DFT results

| crystal | symmetry | theory | theoretical lowest direct bandgap [eV] | theoretical E_gap with SO coupling [eV] |
|---|---|---|---|---|
| orthorhombic ZrNbO₄F | P222₁ | HSE06 | 4.74 | 4.69 |